Computed values

- trigonal Bi2Ge2Te5: r2SCAN+rVV10 shear modulus of elasticity 24 GPa, Young's modulus 59 GPa
- RbAlTe2 (space group I4/mcm): r2SCAN+rVV10 shear modulus of elasticity 15 GPa, Young's modulus 36 GPa
- LiBeSb (space group R3m): r2SCAN+rVV10 shear modulus of elasticity 53 GPa, Young's modulus 123 GPa
- BAsO3 (space group Cc): r2SCAN shear modulus of elasticity 14 GPa, Young's modulus 34 GPa